Computed values

Formula & System & Method & Remark & Quadrupole coupling C_Q of ²H [MHz] & Field-gradient asymmetry η \\
\hline
amorphous InGaZnO4 & H atom (neighbours Ga at 1.61 Å (which has 4 O), In at 1.98 Å (5 O); nearest O at 2.45 and 2.50 Å) at an O vacancy holding one H (charge -1; as H on metal; the missing O was bonded to 2 In, 1 Ga and 1 Zn; nearest metals In at 2.1 Å, Ga at 2.1 Å, Zn at 2.2 Å, In at 2.3 Å and Zn at 3.3 Å) & r²SCAN & such values missed their lab check, which had only other elements; a learned potential made the glass; it may ionize in a larger cell; metals trap two of the electrons, and in HSE06 such forms are almost never as stable as charge +1 & 0.062 & 0.52 \\